First-principles data

## clean TiN(100) surface, dicobalt hexacarbonyl tert-butylacetylene adsorbed on a full inhibitor layer of butanethiol (bound by BuSH → C4H9S* + ½ H2; 5.6 per nm²), less one molecule per cell,, surface cell area 1.78 nm²
transition-state theory on optB88-vdW//r2SCAN+rVV10 results
remark: not checked against measurements; its electronic state is in doubt; the reference layer relaxed to a lower form; with estimated vibrations
log10 of the rate coefficient for molecular desorption in s⁻¹ at 150 °C: 10.7
log10 of the rate coefficient for molecular desorption in s⁻¹ at 250 °C: 12.3

## aminated m-HfO₂(001) with 3.8 bridging NH₂/nm² and 3.8 bridging OH/nm², reaction O-H* + Ru(EtCp)2 → O-Ru(EtCp)* + EtCpH (Ru(EtCp)2 = bis(ethylcyclopentadienyl)ruthenium), A = 1.06 nm², P = 10 Pa
transition-state theory on ωB97M-V//r2SCAN+rVV10 results
remark: r2SCAN+rVV10 missed its lab check on sticking probabilities; a higher saddle may lie on the way; crowded by its periodic images; the slab has a lower form
common logarithm of the net per-site reaction rate in s⁻¹ at 150 °C, competition from other reactions ignored: -19.1
common logarithm of the net per-site reaction rate in s⁻¹ at 250 °C, competition from other reactions ignored: -15.6
common logarithm of the net per-site reaction rate in s⁻¹ at 350 °C, competition from other reactions ignored: -13.2
common logarithm of the net per-site reaction rate in s⁻¹ at 450 °C, competition from other reactions ignored: -11.5